Simulation summary

Q: What does r2SCAN meta-GGA give for Sn2BaO3(010) [C2/c] (2 Sn termination above 2 O)?
A: The empty surface states below conduction bottom is 0.32 eV and the tensile surface stress averaged over directions is 0.1 N/m.

Q: What does r2SCAN meta-GGA give for La2Ca3Si4(11-1) [P21/c] (half a plane of Ca termination above La)?
A: The empty surface states below conduction bottom is 0.11 eV and the tensile surface stress averaged over directions is 0.6 N/m.

Task: estimate the r²SCAN+U result for Mn2O4B(10-1) [P21/c] (Mn2O3B termination above O).
Answer: empty surface states below conduction bottom 0.77 eV and tensile surface stress averaged over directions 1.2 N/m

Q: What does r2SCAN meta-GGA give for the (100) surface of La2Zn2O5 [Pnma] (ending in 2 O over O)?
A: The empty surface states below conduction bottom is 0.22 eV and the tensile surface stress averaged over directions is -0.9 N/m.